First-principles data

1. Ge3Si2C (space group P3m1, trigonal): GFN1-xTB (tight binding) volume per atom 19.9 Å^3/atom